DFT results

## Ca2Fe2Ni15 in R-3m
r²SCAN results
Ca 3d partial density of states at the Fermi level per eV per Ca atom: 0.16
Fe 3d partial density of states at the Fermi level per eV per Fe atom: 0.61
Ni 3d partial density of states at the Fermi level per eV per Ni atom: 0.86

## CLi4O4 in Cm
HSE results
computed minimum direct band gap: 6.19 eV
computed E_g (with SOC): 6.19 eV

## Ac2PaS6Tl in R3
r2SCAN+rVV10 shifted to the HSE06 gap results
refractive index for 589 nm light polarised normal to the c axis: 2.56
c-axis refractive index at 589 nm: 2.52

## Na3Al(PO4)2 in C2/m
r²SCAN results
computed minimum direct band gap: 6.02 eV